First-principles data

compound, space group, case, method, result
Sn₂GeSe₆, P3̄1m, -, PBE+D3(BJ), theoretical electronic band gap 0.18 eV
(100) W₂Mo₃ surface, C2/m, 10.5 Å thick, PBEsol, density of states within about 0.2 eV of the Fermi energy 0.836 states/eV per atom